reaction Al(Cp)* → Al* + (Cp)* on Al-terminated θ-CuAl2(001) precovered with 10.9 Al per nm², 1.46 nm² surface supercell by optB88-vdW//rev-vdW-DF2 (remark: this method puts whole depositions too far uphill; the surface itself rearranges; an adsorbed state may be short-lived) → ΔE_rxn (species adsorbed separately) -0.14 eV